{"compound": "cubic AlPdAgZr", "space_group": "F-43m", "method": "DFT-LDA", "electronic density of states near the Fermi level (within about 0.2 eV) [states/eV per atom]": 0.401, "⟨v_F⟩ [10⁵ m/s]": 4.776}
{"compound": "orthorhombic NbTi3C2N2", "space_group": "Pmm2", "method": "r²SCAN-L", "electronic density of states near the Fermi level (within about 0.2 eV) [states/eV per atom]": 0.426, "spin polarization near the Fermi level [%]": 10.54, "highest spin moment of any atom [Bohr magnetons]": 0.574}
{"compound": "trigonal Ag2LaSrP2", "space_group": "P-3m1", "method": "optPBE-vdW", "electronic density of states near the Fermi level (within about 0.2 eV) [states/eV per atom]": 0.391}
{"compound": "Ta2AuGa", "space_group": "Cmm2", "method": "HSE06 hybrid DFT", "electronic density of states near the Fermi level (within about 0.2 eV) [states/eV per atom]": 0.344, "⟨v_F⟩ [10⁵ m/s]": 5.460}
{"compound": "LaIr5Al2", "space_group": "I4/mmm", "method": "optB88-vdW", "electronic density of states near the Fermi level (within about 0.2 eV) [states/eV per atom]": 0.542}
{"compound": "tetragonal AuPdTi", "space_group": "I4mm", "system": "under biaxial strain of -1.5% in the (110) plane", "method": "DFT-LDA", "electronic density of states near the Fermi level (within about 0.2 eV) [states/eV per atom]": 0.500, "⟨v_F⟩ [10⁵ m/s]": 3.745, "E(ε) − E(0) [meV/atom]": 9.887, "mean in-plane stress (negative in compression) [GPa]": -7.081}
{"compound": "tetragonal Pt2RhTa3", "space_group": "P4/mmm", "method": "PBEsol+SOC", "electronic density of states near the Fermi level (within about 0.2 eV) [states/eV per atom]": 0.643}
{"compound": "orthorhombic NiPtMo2", "space_group": "Pmmm", "method": "DFT (PBEsol)", "electronic density of states near the Fermi level (within about 0.2 eV) [states/eV per atom]": 0.805, "⟨v_F⟩ [10⁵ m/s]": 3.664, "G_Hill [GPa]": 116.5, "VRH Young's modulus [GPa]": 307.1, "Hill-averaged Poisson ratio": 0.318, "speed of sound (longitudinal, polycrystalline) [km s⁻¹]": 5.728}